Q: What does r2SCAN meta-GGA give for HfTaW (Imma)?
A: The ħω_p is 4.43 eV, the Fermi velocity vF (rms) is 3.44 ×10⁵ m/s, the bulk resistivity × electron mean free path is 9.87 ×10⁻¹⁶ Ω m², the minimum unscreened plasma frequency is 4.05 eV, the maximum Drude plasma frequency is 4.91 eV and the figure of merit ρλ along the optimal transport axis is 8.47 ×10⁻¹⁶ Ω m².

Task: estimate the r2SCAN meta-GGA result for In₅Al (I4/mcm, tetragonal).
Answer: ħω_p 7.11 eV, Fermi velocity vF (rms) 10.6 ×10⁵ m/s, bulk resistivity × electron mean free path 10.9 ×10⁻¹⁶ Ω m², minimum unscreened plasma frequency 6.61 eV, maximum Drude plasma frequency 8.01 eV and figure of merit ρλ along the optimal transport axis 9.18 ×10⁻¹⁶ Ω m²

Q: What does r2SCAN meta-GGA give for Y₃Rh₄P₄ (Immm, orthorhombic)?
A: The ħω_p is 2.76 eV, the Fermi velocity vF (rms) is 3.57 ×10⁵ m/s, the bulk resistivity × electron mean free path is 25.0 ×10⁻¹⁶ Ω m², the minimum unscreened plasma frequency is 1.90 eV, the maximum Drude plasma frequency is 3.51 eV and the figure of merit ρλ along the optimal transport axis is 16.3 ×10⁻¹⁶ Ω m².

Task: estimate the r2SCAN meta-GGA result for YIr₂AlB (Cmcm, orthorhombic).
Answer: ħω_p 3.45 eV, Fermi velocity vF (rms) 4.39 ×10⁵ m/s, bulk resistivity × electron mean free path 19.7 ×10⁻¹⁶ Ω m², minimum unscreened plasma frequency 2.65 eV, maximum Drude plasma frequency 3.80 eV and figure of merit ρλ along the optimal transport axis 16.0 ×10⁻¹⁶ Ω m²

Q: What does r2SCAN meta-GGA give for Ti₂Ta₆W (P3̄m1, trigonal)?
A: The ħω_p is 4.33 eV, the Fermi velocity vF (rms) is 3.33 ×10⁵ m/s, the bulk resistivity × electron mean free path is 9.82 ×10⁻¹⁶ Ω m², the minimum unscreened plasma frequency is 4.29 eV, the maximum Drude plasma frequency is 4.39 eV and the figure of merit ρλ along the optimal transport axis is 9.37 ×10⁻¹⁶ Ω m².

Task: estimate the r2SCAN+U+rVV10 result for Na₂CuMnI₆ (R3, rhombohedral).
Answer: ħω_p 0.86 eV, Fermi velocity vF (rms) 1.33 ×10⁵ m/s, bulk resistivity × electron mean free path 98.0 ×10⁻¹⁶ Ω m², minimum unscreened plasma frequency 0.31 eV, maximum Drude plasma frequency 1.03 eV and figure of merit ρλ along the optimal transport axis 70.0 ×10⁻¹⁶ Ω m²

Task: estimate the r2SCAN meta-GGA result for Gd₂Cu₂In (P4/mbm, tetragonal).
Answer: ħω_p 3.73 eV, Fermi velocity vF (rms) 4.97 ×10⁵ m/s, bulk resistivity × electron mean free path 18.5 ×10⁻¹⁶ Ω m², minimum unscreened plasma frequency 3.02 eV, maximum Drude plasma frequency 4.84 eV and figure of merit ρλ along the optimal transport axis 10.5 ×10⁻¹⁶ Ω m²

Task: estimate the r2SCAN meta-GGA result for Pd₁₂PtBi₃ (P4/mmm, tetragonal).
Answer: ħω_p 2.27 eV, Fermi velocity vF (rms) 3.24 ×10⁵ m/s, bulk resistivity × electron mean free path 32.7 ×10⁻¹⁶ Ω m², minimum unscreened plasma frequency 1.78 eV, maximum Drude plasma frequency 2.48 eV and figure of merit ρλ along the optimal transport axis 27.8 ×10⁻¹⁶ Ω m²